First-principles data

| compound | symmetry | functional | result |
|---|---|---|---|
| CsNa2Y2(BO3)(PO4)2 | Cmcm | r²SCAN + spin-orbit coupling | valence-band spin-splitting energy 0.00 meV; spin-splitting parameter α of the valence band 0.00 eV Å; conduction band spin-splitting energy 0.00 meV; spin-splitting parameter α of the conduction band 0.00 eV Å |
| C7H5N5O3 | Pnma | r²SCAN + spin-orbit coupling | valence-band spin-splitting energy 0.00 meV; spin-splitting parameter α of the valence band 0.00 eV Å; conduction band spin-splitting energy 0.00 meV; spin-splitting parameter α of the conduction band 0.00 eV Å |
| Rh(SH)S | R3m | r²SCAN + spin-orbit coupling | valence-band spin-splitting energy 18 meV; conduction band spin-splitting energy 8 meV |
| RbIn4Br5 | I4/m | r²SCAN + spin-orbit coupling | valence-band spin-splitting energy 0.00 meV; spin-splitting parameter α of the valence band 0.00 eV Å; conduction band spin-splitting energy 0.00 meV; spin-splitting parameter α of the conduction band 0.00 eV Å |
| Zr2N2Te | Immm | r²SCAN + spin-orbit coupling | valence-band spin-splitting energy 0.00 meV; spin-splitting parameter α of the valence band 0.00 eV Å; conduction band spin-splitting energy 0.00 meV; spin-splitting parameter α of the conduction band 0.00 eV Å |
| LiTlTiF6 | P312 | r²SCAN + spin-orbit coupling | valence-band spin-splitting energy 0.00 meV; conduction band spin-splitting energy 20 meV |
| RbBeCl3 | Cmc21 | r²SCAN + spin-orbit coupling | valence-band spin-splitting energy 0.00 meV; conduction band spin-splitting energy 0.00 meV |
| K3LiSe2 | Ibam | r²SCAN + spin-orbit coupling | valence-band spin-splitting energy 0.00 meV; spin-splitting parameter α of the valence band 0.00 eV Å; conduction band spin-splitting energy 0.00 meV; spin-splitting parameter α of the conduction band 0.00 eV Å |
| RbBrF2 | P63/mmc | r²SCAN + spin-orbit coupling | valence-band spin-splitting energy 0.00 meV; spin-splitting parameter α of the valence band 0.00 eV Å; conduction band spin-splitting energy 0.00 meV; spin-splitting parameter α of the conduction band 0.00 eV Å |
| LiIn(CO3)2 | R-3 | r²SCAN + spin-orbit coupling | valence-band spin-splitting energy 0.00 meV; spin-splitting parameter α of the valence band 0.00 eV Å; conduction band spin-splitting energy 0.00 meV; spin-splitting parameter α of the conduction band 0.00 eV Å |
| BaAuTeF | P4/nmm | r²SCAN + spin-orbit coupling | valence-band spin-splitting energy 0.00 meV; spin-splitting parameter α of the valence band 0.00 eV Å; conduction band spin-splitting energy 0.00 meV; spin-splitting parameter α of the conduction band 0.00 eV Å |
| Cs3Cr2O8H | C2/c | r²SCAN + spin-orbit coupling | valence-band spin-splitting energy 0.00 meV; spin-splitting parameter α of the valence band 0.00 eV Å; conduction band spin-splitting energy 0.00 meV; spin-splitting parameter α of the conduction band 0.00 eV Å |